| crystal | symmetry | theory | result |
|---|---|---|---|
| Bi3As | R3m | r2SCAN+rVV10 | avg. Bader vol. (Bi) 32.7 Å³; avg. Bader vol. (As) 28.4 Å³ |
| stannite Cu2HgSnSe4 | I-42m | r²SCAN | avg. Bader vol. (Cu) 15.6 Å³; avg. Bader vol. (Hg) 26.6 Å³; avg. Bader vol. (Sn) 22.4 Å³; avg. Bader vol. (Se) 29.3 Å³ |